First-principles data

compound & case & theory & remark & transition level above valence band of Si0.75Ge0.25 (0/-1) [eV] \\
\hline
Si dangling bond (backed by three O) near the interface of nitrided SiO2 on Si0.75Ge0.25(110) strained to Si & at a depth of 6.1 Å in amorphous SiO$_{2}$ from interface 1 & HISS & one site in one model; one charge is only metastable; the same calculation in HSE06 missed its lab check & 2.26 \\
Si vacancy with added H near the interface of HfO2/SiO2 on Si0.75Ge0.25(001) strained to Si & 3.1 Å inside Si$_{0.75}$Ge$_{0.25}$ from interface 1, the top Si$_{0.75}$Ge$_{0.25}$ (001) surface capped by SiO$_{2}$ & DFT-HSE06 & one site in one model; a metastable level; this method missed its lab check & 0.44 \\